1. hexagonal La2O3 [P-3m1], N on O's site next to interstitial H, charge +1, spin 1/2, on the O site with 6 La at a mean 2.73 Å, about C1 symmetry, nucleus: La with 6 O at 2.27 to 2.69 Å, 1 H at 2.52 Å and 1 N at 2.92 Å, 2.92 Å from the atom with the most spin: HSE06 hybrid DFT (remark: this charge is never the stable one; the isotropic part lacks core polarization) principal ¹³⁹La hyperfine coupling of smallest magnitude -9.52 MHz, middle eigenvalue of the ¹³⁹La hyperfine interaction tensor (ordered by absolute value) -9.92 MHz, lanthanum-139 principal hyperfine constant Azz (largest in magnitude) 41.2 MHz